MoIr2 [Cmcm] | DFT (r2SCAN) | energy of formation: -0.35 eV/atom
CoBiS [Pmn21] | hybrid DFT (HSE06) | energy of formation: -0.17 eV/atom
Sc4SeS5 [Pm] | DFT (PBEsol) | energy of formation: -1.90 eV/atom
scheelite-type PbWO4, started as I41/a | DFT (r2SCAN) | energy of formation: -2.09 eV/atom; vs lab value: formation enthalpy = -1121.3 kJ/mol (tetragonal, 298 K)
BeCdSe2 [Pna21] | r2SCAN+D3(BJ) (remark: doubtful: it includes the strain energy of another functional's geometry) | energy of formation: -0.81 eV/atom
AgAuSn4Bi6 [P1] | N12 (remark: doubtful: it includes the strain energy of another functional's geometry) | energy of formation: 0.14 eV/atom
Cd2AsI [I-42d] | PET-MAD-S 1.6 (machine-learned potential) | energy of formation: -0.45 eV/atom
SrPt3Si2 [P6/mmm] | DFT (r2SCAN) | energy of formation: -0.89 eV/atom